According to r²SCAN+rVV10, a zero-bias junction of w-Al0.67Sc0.33N(0001) with Ti-terminated TiN(111) on both sides (8 cation planes thick, ordered alloy with zigzag chains of the rarer cation, rock-salt TiN strained to fit the film, single domain, with In in place of all the outermost cations at its top interface, polarized away from the top interface, planes counted from the interface that the polarization points away from) (remark: not checked against measurements; the electrode is strained by up to 5.6%; an interface reacted) has a polar cation–anion offset (out of plane, cation plane no. 7) of 0.49 Å and a polar cation–anion offset (out of plane, cation plane no. 8) of 0.52 Å.